Simulation summary

r2SCAN gives Na2ZnH4 (space group Cmcm) a magnetization M of 0.00 μ_B/atom. r2SCAN gives Hg (space group P6$_{3}$/mmc, #194) a magnetization M of 0.00 μ_B/atom.